DFT results

With HSE06 on r²SCAN geometries, we obtain for an In atom (bonded to 6 O; 2.81 Å from the defect) at interstitial H (charge +1; as a hydroxyl; nearest metals In at 2.6 Å, Ga at 2.7 Å, In at 2.7 Å, In at 2.8 Å and In at 2.8 Å) in amorphous In-Ga-Zn oxide (In:Ga:Zn = 3:1:1) (remark: such values missed their lab check, which had only other elements; a learned potential made the glass) a ¹¹⁵In NQCC (C_Q) of -200 MHz.